Calculations on the aqueous cleavage of the Sn-O bond of Sn(OH)3-OSn(OH)2CH3 (a cluster model of a tin-oxo resist) by acid hydrolysis with H3O⁺ (3 further explicit waters, etchant at 1 mol/L, hydrolysis) with r2SCAN-D4/SMD//B3LYP-D4 (remark: this method missed its lab check; the change with temperature is unreliable; the metal has fewer neighbors than in many solids, so may react far more easily than its film; the metal may hold too few waters; ωB97M-V's barriers on metals are below measured ones; forms with a further bridge, which can be much lower, were left out) yield a log10 of the per-bond transition state theory rate in s⁻¹ at 80 °C in 1 M etchant of 7.9 and a log10 of the per-bond transition state theory rate in s⁻¹ at 160 °C in 1 M etchant of 8.6.
Calculations on the aqueous cleavage of the Ti-O bond of TiF3-OSi(OH)3 (a cluster model of a silicate of Ti) by H2O2 (keeping its O-O bond) (3 further explicit waters, etchant at 1 mol/L, a path on which the metal first binds the new group) with r2SCAN-D4/SMD//B3LYP-D4 (remark: this method missed its lab check; the change with temperature is unreliable; the metal has fewer neighbors than in many solids, so may react far more easily than its film; the metal may hold too few waters; ωB97M-V's barriers on metals are below measured ones; forms with a further bridge, which can be much lower, were left out) yield a log10 of the per-bond transition state theory rate in s⁻¹ at 80 °C in 1 M etchant of 8.6.
Calculations on the reaction of the OH⁻ anion with TaO(OH)2–OTaO(OH)2 (model compound for Ta2O5) that cleaves the Ta–O linkage in water (no added explicit water, 1 mol L⁻¹ etchant, hydrolytic cleavage path) with LC-ωPBE-D3(BJ)/SMD//B3LYP-D4 (remark: this method missed its lab check; the change with temperature is unreliable; rough, as its top isn't a saddle; the metal has fewer neighbors than in many solids, so may react far more easily than its film; the metal may hold too few waters; with so few waters the barrier may be far off; ωB97M-V's barriers on metals are below measured ones; forms with a further bridge, which can be much lower, were left out) yield a log10 of the per-bond transition state theory rate in s⁻¹ at 80 °C in 1 M etchant of 2.0.
Calculations on silicon–oxygen bond rupture by the combined action of HF and H3PO4 in water for the Si(CH3)(OH)2–OSi(OH)3 cluster representing a low-k organosilicate (associative reaction path, 1 M etchant as a preformed complex, 3 added explicit waters) with r2SCAN-D4/SMD//B3LYP-D4 (remark: this method missed its lab check; the change with temperature is unreliable) yield a log10 of the per-bond transition state theory rate in s⁻¹ at 80 °C with 1 M preformed etchant complex of 3.0 and a log10 of the per-bond transition state theory rate in s⁻¹ at 160 °C with 1 M preformed etchant complex of 2.4.
With LC-ωPBE-D3(BJ)/SMD//B3LYP-D4, we obtain for acid hydrolysis of the Ge–Se bond in the GeSe cluster model GeH2(OH)-SeGeH3 by aqueous H3O⁺ (3 additional explicit water molecules, 1 M etchant, associative mechanism) (remark: this method missed its lab check; the change with temperature is unreliable; probably too high, as the hydronium must stay beside the bond) a log10 of the per-bond transition state theory rate in s⁻¹ at 80 °C in 1 M etchant of -3.8 and a log10 of the per-bond transition state theory rate in s⁻¹ at 160 °C in 1 M etchant of -2.5.
Calculations on Si(CH2Cl)(CH3)2-OSiH3 (a model compound for silanized oxides or low-k films) undergoing Si–O cleavage by OH⁻ in aqueous medium (3 additional explicit water molecules, 1 M etchant, associative mechanism) with ωB97M-V/C-PCM//B3LYP-D4 (remark: this method missed its lab check; the change with temperature is unreliable) yield a log10 of the per-bond transition state theory rate in s⁻¹ at 80 °C in 1 M etchant of 2.2.
Calculations on the aqueous cleavage of the Si-O bond of SiH2(GeH3)-OH (a cluster model of SiGe) by acid hydrolysis with H3O⁺ (3 further explicit waters, etchant at 1 mol/L, associative path) with DLPNO-CCSD(T)/CBS//B3LYP-D4 plus ωB97M-V/SMD solvation (remark: this method missed its lab check; the change with temperature is unreliable; probably too high, as the hydronium must stay beside the bond) yield a log10 of the per-bond transition state theory rate in s⁻¹ at 80 °C in 1 M etchant of 3.7 and a log10 of the per-bond transition state theory rate in s⁻¹ at 160 °C in 1 M etchant of 3.9.
Calculations on the Si-Si cleavage step of SiGe etching by aqueous HF (modeled with the Si(OH)3-Si(SiH3)(GeH3)2 cluster) (3 additional explicit water molecules, 1 M etchant, associative mechanism) with PBE0-D3(BJ)/SMD//B3LYP-D4 (remark: this method missed its lab check; the change with temperature is unreliable) yield a log10 of the per-bond transition state theory rate in s⁻¹ at 80 °C in 1 M etchant of 3.1.
Calculations on Ge–Si bond cleavage in GeH2(SiH3)-SiH3 (a cluster model of SiGe) by F⁻ in aqueous solution (1 additional explicit water molecule(s), etchant 1 mol/L, direct mechanism without adduct) with PBE0-D3(BJ)/SMD//B3LYP-D4 (remark: this method missed its lab check; the change with temperature is unreliable; with so few waters the barrier may be far off; ωB97M-V's barriers for Ge and SiGe are far above those from measured etch rates) yield a log10 of the per-bond transition state theory rate in s⁻¹ at 80 °C in 1 M etchant of -8.5.
With LC-ωPBE-D3(BJ)/SMD//B3LYP-D4, we obtain for Ga-As bond oxidation in an aqueous medium with HO2⁻ as the oxidant (GaAs represented by a Ga(OH)2(H2O)-AsH2 cluster) (1 M etchant, +3 explicit H2O, multi-step oxidation) (remark: this method missed its lab check; the change with temperature is unreliable; the metal has fewer neighbors than in many solids, so may react far more easily than its film; the metal may hold too few waters; ωB97M-V's barriers on metals are below measured ones) a log10 of the per-bond transition state theory rate in s⁻¹ at 80 °C in 1 M etchant of -4.9.
With PBE0-D3(BJ)/SMD//B3LYP-D4, we obtain for the aqueous oxidation of the Ge-H bond of Ge(GeH3)F2-H (a cluster model of germanium) by peracetic acid (3 further explicit waters, etchant at 1 mol/L, multistep oxidation) (remark: this method missed its lab check; the change with temperature is unreliable; ωB97M-V's barriers for Ge and SiGe are far above those from measured etch rates) a log10 of the per-bond transition state theory rate in s⁻¹ at 80 °C in 1 M etchant of -4.3.
Calculations on the GaCl2(H2O)-SbH2 + Br2 reaction in water (Ga–Sb bond oxidation, cluster model of GaSb) (1 M etchant, +3 explicit H2O, multi-step oxidation) with ωB97M-V/C-PCM//B3LYP-D4 (remark: this method missed its lab check; the change with temperature is unreliable; a deeper minimum may come first, from which it would be higher; rough, as its top isn't a saddle; the metal has fewer neighbors than in many solids, so may react far more easily than its film; the metal may hold too few waters; ωB97M-V's barriers on metals are below measured ones) yield a log10 of the per-bond transition state theory rate in s⁻¹ at 80 °C in 1 M etchant of 10.7.